Calculated properties

According to HSE06, Na₂Ga₂Se₃Te (space group #5) has a mean distance from the Na site to its 4 nearest neighbours of 2.961 Å. At the HSE06 level, Mg₂NaInSe₄ (space group #8) shows a mean distance from the Na site to its 4 nearest neighbours of 2.759 Å. According to HSE06, CsRbNa₂BrCl₃ (space group #8) has a mean distance from the Na site to its 4 nearest neighbours of 2.833 Å. According to HSE06, Na₂CrOCl₅ (space group #8) has a mean distance from the Na site to its 4 nearest neighbours of 2.756 Å. According to r²SCAN, Na2CuGaF6 (space group C2/m) has a mean distance from the Na site to its 4 nearest neighbours of 2.251 Å. According to r²SCAN, NaC₂S₂ (space group #12) has a mean distance from the Na site to its 4 nearest neighbours of 2.965 Å. At the r²SCAN level, Pd₃NaAg₂O₆ (space group #10) shows a mean distance from the Na site to its 4 nearest neighbours of 2.237 Å. At the r²SCAN level, KNaZn₃O₄ (space group #8) shows a mean distance from the Na site to its 4 nearest neighbours of 2.245 Å.